Computed values

With r2SCAN-L, we obtain for Zr4B2SnGe [P-6m2] a density of states within about 0.2 eV of the Fermi level of 0.312 states/eV per atom.
Calculations on CdHgS2 [Pmc21] with SCAN+rVV10 yield a formation energy of -0.49 eV per atom.
With r2SCAN+SOC, we obtain for Li2RbPS4 [I-42m] a calculated band gap of 2.84 eV.
Calculations on La2Al2SeS3 [Pm] with DFT (PBEsol) yield a volume of 21.4 Å³ per atom.
With HSEsol, we obtain for In2GaTe2Se [P-3m1] (remark: doubtful) a density of states within about 0.2 eV of the Fermi level of 0.415 states/eV per atom.
Calculations on Ga3P2Bi [P3m1] (constrained to the Ga3P2Sb lattice) with vdW-DF yield a density of states within about 0.2 eV of the Fermi level of 0.135 states/eV per atom.
Calculations on PdPtH6 [R-3] ((10-10) biaxial strain, ε = +0.8%) with SevenNet-l3i5 (machine-learned potential) yield a volume of 8.7 Å³ per atom.
With HSE06 hybrid DFT, we obtain for Ti2CuGe [P4/mmm] a formation energy of -0.38 eV per atom.
With DFT (PBEsol), we obtain for Sn2Ge2SSe3 [R3m] a calculated band gap of 0.26 eV.
With PET-OMAD-S (machine-learned potential), we obtain for TiPtSi [F-43m] (at a pressure of 4 GPa) a mean lattice thermal conductivity at 300 K of 33.20 W/(m K) and a mean lattice thermal conductivity at 300 K with a single isotope of each element of 34.94 W/(m K).
Calculations on SbN9 [R-3] (at a pressure of 6 GPa) with optB86b-vdW yield a calculated smallest direct gap of 2.241 eV.
With r2SCAN meta-GGA, we obtain for Hf2WAg [P4/mmm] a formation energy of 0.00 eV per atom.